First-principles data

amorphous InGaZnO4 (cooled at 3 K/ps), Ga atom (bonded to 4 O; 2.98 Å from the defect) at interstitial H (charge +1; as a hydroxyl; nearest metals Zn at 2.4 Å, In at 2.7 Å, Zn at 2.9 Å, Ga at 3.0 Å and Zn at 3.0 Å); DFT-r2SCAN (remark: such values missed their lab check; a learned potential made the glass; includes a lasting rearrangement of the glass); ⁷¹Ga quadrupolar coupling constant C_Q: -23.2 MHz; ηQ: 0.86
a-InGaZnO (In:Ga:Zn = 1:4:1), Ga atom (bonded to 4 O; 3.58 Å from the defect) at interstitial H (charge +1; as a hydroxyl; nearest metals Ga at 2.5 Å, Zn at 2.5 Å, In at 3.0 Å, Ga at 3.4 Å and In at 3.4 Å); HSE06 on r2SCAN geometries (remark: such values missed their lab check; a learned potential made the glass); ⁷¹Ga quadrupolar coupling constant C_Q: 20.0 MHz
amorphous In-Ga oxide (In:Ga = 1:1), Ga atom (bonded to 4 O; 3.97 Å from the defect) at interstitial H (charge +1; as a hydroxyl; nearest metals Ga at 2.3 Å, Ga at 2.3 Å, Ga at 2.5 Å, Ga at 2.9 Å and In at 3.2 Å); DFT-r2SCAN (remark: such values missed their lab check; a learned potential made the glass; the sign means little, as η is near 1); ⁷¹Ga quadrupolar coupling constant C_Q: 11.8 MHz; ηQ: 0.93
amorphous In-Ga-Zn oxide (In:Ga:Zn = 1:3:6), Ga atom (bonded to 4 O; 3.37 Å from the defect) at interstitial H (charge -1; as a hydroxyl; nearest metals Ga at 2.3 Å, Zn at 2.4 Å, Zn at 2.5 Å, Zn at 2.6 Å and Zn at 2.6 Å); HSE06 on r2SCAN geometries (remark: such values missed their lab check; a learned potential made the glass; metals trap two of the electrons, and in HSE06 such forms are almost never as stable as charge +1; includes a lasting rearrangement of the glass); ⁷¹Ga quadrupolar coupling constant C_Q: -13.1 MHz
a-InGaZnO (In:Ga:Zn = 1:3:2), Ga atom (bonded to 4 O at 1.84 to 1.87 Å), melt-quench model no. 7, without defects; r2SCAN with semicore states (remark: such values missed their lab check; a learned potential made the glass); ⁷¹Ga quadrupolar coupling constant C_Q: -8.8 MHz
amorphous Ga-Zn oxide (Ga:Zn = 5:1), Ga atom (bonded to 4 O at 1.77 to 1.88 Å) (the lower in coupling of 2 such), defect-free, quenched sample 2; HSE06 on r2SCAN geometries (remark: such values missed their lab check; a learned potential made the glass; the sign means little, as η is near 1); ⁷¹Ga quadrupolar coupling constant C_Q: -25.8 MHz
amorphous Ga₂O₃ (a-Ga₂O₃), Ga atom (with a share of the trapped electrons; neighbours O at 1.81, 1.93 and 1.95 Å; nearest metal Ga at 2.42 Å; 1.34 Å from the defect) at an O vacancy (charge 0; the missing O was bonded to 3 Ga; nearest metals Ga at 1.3 Å, Ga at 1.8 Å, Ga at 1.9 Å, Ga at 3.2 Å and Ga at 3.4 Å); HSE06 on r2SCAN geometries (remark: such values missed their lab check; a learned potential made the glass; includes a lasting rearrangement of the glass); ⁷¹Ga quadrupolar coupling constant C_Q: -27.5 MHz; ηQ: 0.33
amorphous Ga-Zn oxide (Ga:Zn = 2:1), Ga atom (bonded to 4 O; 3.84 Å from the defect) at interstitial H (charge -1; as H on metal; nearest metals Ga at 1.7 Å, Ga at 1.8 Å, Ga at 3.2 Å, Ga at 3.3 Å and Ga at 3.6 Å); LAK on r2SCAN geometries (remark: such values missed their lab check; a learned potential made the glass; usually not the lowest form at this charge; includes a lasting rearrangement of the glass); ⁷¹Ga quadrupolar coupling constant C_Q: -27.2 MHz